DFT results

Task: estimate the HSE result for ordered PbBrI₀.₅Cl₀.₅ (Pm) (remark: doubtful: it includes the strain energy of another functional's geometry).
Answer: mixing energy relative to PbBrI and PbBrCl in the P21/m structure 12.76 meV atom⁻¹